DFT results

Cu(acac) adsorbed on Al-terminated θ-CuAl2(001) precovered with 10.9 O per nm² (1.83 nm² cell, acac: acetylacetonate) was studied in rev-vdW-DF2 (remark: this method missed its lab check on clean surfaces; the surface itself rearranges; a bond is so stretched that an adsorbate may be little more than its pieces; the layer rearranges into a higher form than its reference, and a lower one may exist; an adsorbed state may be short-lived; the layer has a lower arrangement that the search missed), where its ΔE_form (ref. Cu(s), CH₄(g), H₂O(g), H₂(g)) equals 3.41 eV.
Within PBE0-D3(BJ), the gas-phase reaction Mo(NtBu)2(NMe2)2 → Mo(NtBu)2(NMe2) + NMe2 (remark: not checked against measurements) is found to have a bond-breaking enthalpy at 298 K of 303.1 kJ/mol and an entropy change of the reaction at 298 K and 1 bar of 199 J/(mol K).
Within PBEsol ΔSCF on r2SCAN+rVV10 geometries, an O atom (bonded to 3 Ir of the surface; accepting an H bond from O) of reacted H2O2 (split into H2O (on Ir) and O (on Ir)) on clean Ir(111) (θ = 0.98 nm⁻²) (remark: not checked against measurements; other products may be lower) is found to have an O 1s core-level shift relative to O bonded to H and O in gas-phase H₂O₂ (adsorbate-free surface's work function added) of -4.64 eV.
Within PBEsol ΔSCF on r2SCAN+rVV10 geometries, an O atom (in OH; bonded to H, and to 3 Mo of the surface) of the adsorbed product of the step H2O → OH* + H* (H2O dissociates at a bond to H) on Mo(110), with half a layer of O in threefold hollows (2×1) (coverage 0.89 per nm²) (remark: not checked against measurements; the product may have lower forms) is found to have an O 1s binding energy shift relative to O bonded to 2 H in gas-phase H₂O, with the work function of the adsorbate-free surface added of -2.49 eV.